A Mo-on-C substitution (Mo_C) in 4H-carborundum (substitutional site 2b, coordination number 4 with Si ligands, mean bond length at the site 1.88 Å) was studied in HSE06, where its d_min(Mo–C), q = +3 equals 2.16 angstrom, its Mo displacement from the ideal lattice site, charge state +3 equals 1.64 angstrom, its d_min(Mo–Si), q = +2 equals 2.19 angstrom, its Mo displacement from the ideal lattice site, charge state +2 equals 1.57 angstrom, its d_min(Mo–Si), q = +1 equals 2.20 angstrom and its Mo displacement from the ideal lattice site, charge state +1 equals 1.24 angstrom.